First-principles data

crystal & symmetry & case & method & remark & result \\
\hline
monoclinic WSn$_{3}$S$_{5}$Se$_{3}$ & Cm, no. 8 & - & r2SCAN meta-GGA & - & unit-cell parameter a 12.84 Å; cell length b 7.618 Å; unit cell dimension c 7.385 Å \\
tetragonal TaMnPt$_{2}$ & I4/mmm, no. 139 & - & PET-OMat-S (machine-learned potential) & - & atomic volume 15 Å³/atom \\
cubic Rh$_{3}$Pt & Pm$\bar{3}$m, no. 221 & Ag$_{Rh}$ defect, 1 in 24 & HSE06 hybrid DFT & - & substitution energy E$_{sub}$ 0.8 eV \\
orthorhombic Ag$_{5}$Al & Cmmm, no. 65 & V$_{Ag}^{0}$ defect (site 3 of 3), 36-atom cell & r2SCAN meta-GGA & - & average outward movement of the atoms coordinating the defect site -0.044 Å; maximum host-atom displacement 0.094 Å \\
IrRh$_{2}$In$_{4}$ & - & (10$\bar{1}$1) surface slab, about 8 Å thick (on the ordered crystal's own axes), with Al for the outermost In & r2SCAN meta-GGA & - & DOS within ~0.2 eV of E$_{F}$ 0.489 states/eV per atom \\
monoclinic In$_{4}$AlP$_{2}$As$_{3}$ & Cm, no. 8 & (010) surface, 8.4 Å film & rMS-RPBEl & - & E$_{vac}$ − E$_{VBM}$ 5.1 eV \\
orthorhombic UBC & Cmcm, no. 63 & - & PBEsol+SOC & doubtful: it includes the strain energy of another functional's geometry & E$_{f}$ -0.5 eV per atom \\
tetragonal NaAg$_{2}$Cl$_{3}$ & I4/mmm, no. 139 & (100) surface, 9.7 Å film & AM05 & - & E$_{vac}$ − E$_{VBM}$ 5.0 eV \\
Ca2BiAs & P4/mmm & Sn substituting for Bi, 1 in 8 & DFT (PBEsol) & - & DOS within ~0.4 eV of E$_{F}$ 0.406 states/eV per atom \\
orthorhombic CuZnRhO$_{4}$ & Imma, no. 74 & V$_{Zn}^{0}$ defect, 28-atom cell & r2SCAN meta-GGA & - & DOS within ~0.4 eV of E$_{F}$ 0.626 states/eV per atom \\
monoclinic HfNbSn$_{2}$S$_{8}$ & Pm, no. 6 & nanosheet, 1 layer & r2SCAN+SOC & - & DOS within ~0.2 eV of E$_{F}$ 0.348 states/eV per atom \\
tetragonal Zr$_{2}$InAl & P4/mmm, no. 123 & - & DFT-LDA & - & DOS within ~0.2 eV of E$_{F}$ 0.744 states/eV per atom; ⟨v$_{F}$⟩ 3.897 10⁵ m/s \\